Crystal	Space group	System	Method	Result
ZrTi2N3	P-3m1	neutral B interstitial, 24-atom cell, from the pure elements	SevenNet-0 (machine-learned potential)	defect formation energy 2.9 eV
GaNaSe₂(101) surface	I4/mcm, No. 140	slab thickness = 7.4 Å	optB88-vdW	electron affinity 3.4 eV